Computed values

| Formula | Space group | Theory | Result |
|---|---|---|---|
| Ca-Sc-Bi compound CaSc5Bi6 | C2/m | r2SCAN+rVV10 | imaginary part of the interband dielectric function at 3 eV 14; imaginary part of the interband dielectric function at 5 eV 9.8 |
| Hf-Nb-Ru compound Hf2NbRu3 | P4/mmm | r2SCAN meta-GGA | imaginary part of the interband dielectric function at 3 eV 21; imaginary part of the interband dielectric function at 5 eV 16 |
| Pd5SnSb (palladium tin antimonide) | P4/mmm | r2SCAN meta-GGA | imaginary part of the interband dielectric function at 3 eV 9.4; imaginary part of the interband dielectric function at 5 eV 5.9 |
| Ru-Mo-Ga compound Ru2MoGa | P4/mmm | r2SCAN meta-GGA | imaginary part of the interband dielectric function at 3 eV 30; imaginary part of the interband dielectric function at 5 eV 11 |
| BaSrGaGe (barium strontium gallium germanide) | Amm2 | r2SCAN meta-GGA | imaginary part of the interband dielectric function at 0.5 eV 5.6; imaginary part of the interband dielectric function at 0.75 eV 7.5; imaginary part of the interband dielectric function at 1 eV 12; imaginary part of the interband dielectric function at 1.25 eV 13; imaginary part of the interband dielectric function at 1.5 eV 12; imaginary part of the interband dielectric function at 2 eV 14 |
| V2Co2Zn | P4/mbm | r2SCAN meta-GGA | imaginary part of the interband dielectric function at 3 eV 26; imaginary part of the interband dielectric function at 5 eV 7.3 |
| Pd2Pt3Ag | P-3m1 | r2SCAN meta-GGA | imaginary part of the interband dielectric function at 0.5 eV 128; imaginary part of the interband dielectric function at 0.75 eV 72; imaginary part of the interband dielectric function at 1 eV 40; imaginary part of the interband dielectric function at 1.25 eV 31; imaginary part of the interband dielectric function at 1.5 eV 27; imaginary part of the interband dielectric function at 2 eV 17 |
| Zr-Cu-Ga compound Zr4CuGa3 | Pmm2 | r2SCAN meta-GGA | imaginary part of the interband dielectric function at 0.5 eV 52; imaginary part of the interband dielectric function at 0.75 eV 38; imaginary part of the interband dielectric function at 1 eV 31; imaginary part of the interband dielectric function at 1.25 eV 20; imaginary part of the interband dielectric function at 1.5 eV 19; imaginary part of the interband dielectric function at 2 eV 10 |
| Sr-Pt-Cd compound SrPtCd | Pnma | r2SCAN meta-GGA | imaginary part of the interband dielectric function at 3 eV 11; imaginary part of the interband dielectric function at 5 eV 3.4 |
| Sr2Au4Al3Ge (strontium gold aluminum germanide) | P-4m2 | r2SCAN meta-GGA | imaginary part of the interband dielectric function at 0.5 eV 60; imaginary part of the interband dielectric function at 0.75 eV 75; imaginary part of the interband dielectric function at 1 eV 47; imaginary part of the interband dielectric function at 1.25 eV 35; imaginary part of the interband dielectric function at 1.5 eV 25; imaginary part of the interband dielectric function at 2 eV 14 |
| Mg-Hf-Zn compound MgHfZn2 | P4/mmm | r2SCAN meta-GGA | imaginary part of the interband dielectric function at 0.5 eV 55; imaginary part of the interband dielectric function at 0.75 eV 48; imaginary part of the interband dielectric function at 1 eV 39; imaginary part of the interband dielectric function at 1.25 eV 23; imaginary part of the interband dielectric function at 1.5 eV 14; imaginary part of the interband dielectric function at 2 eV 15 |
| Y3PtIn3Ge2 | P-62m | r2SCAN meta-GGA | imaginary part of the interband dielectric function at 3 eV 19; imaginary part of the interband dielectric function at 5 eV 7.2 |